DFT results

Crystal; Space group; Method; Result
Zr2Ni9Al; P4/mmm, tetragonal; r²SCAN; "states at the Fermi level per eV per atom of its element (Zr 4d) 0.10; states at the Fermi level per eV per atom of its element (Ni 3d) 0.43; states at the Fermi level per eV per atom of its element (Al 3p) 0.063"
WNi9In2; P4/mmm, tetragonal; r²SCAN; "states at the Fermi level per eV per atom of its element (W 5d) 0.22; states at the Fermi level per eV per atom of its element (Ni 3d) 0.23; states at the Fermi level per eV per atom of its element (In 5s) 0.027; states at the Fermi level per eV per atom of its element (In 5p) 0.16"
Sr2TiNbO6; C2/m; r²SCAN+U; "states at the Fermi level per eV per atom of its element (Sr 4d) 0.032; states at the Fermi level per eV per atom of its element (Ti 3d) 1.05; states at the Fermi level per eV per atom of its element (Nb 4d) 0.94; states at the Fermi level per eV per atom of its element (O 2p) 0.034"
Ca3Au2Ge3; Cmcm; r²SCAN; "states at the Fermi level per eV per atom of its element (Ca 3d) 0.25; states at the Fermi level per eV per atom of its element (Au 5d) 0.10; states at the Fermi level per eV per atom of its element (Ge 4s) 0.015; states at the Fermi level per eV per atom of its element (Ge 4p) 0.48"